First-principles data

According to linear response in PBEsol, BaAu2Ge2 (I4/mmm) has an electron-phonon coupling strength of 0.79.
At the r2SCAN meta-GGA level, Ce3B2N4 (Immm) (spin-restricted) shows a K0 of 164 GPa.
According to r2SCAN meta-GGA, CaYO(BO3) (Pnma) has a net magnetization of 0.00 Bohr magnetons per atom.
At the r2SCAN meta-GGA level, Cs2NiO3 (C2/c) shows a computed energy band gap of 1.02 eV.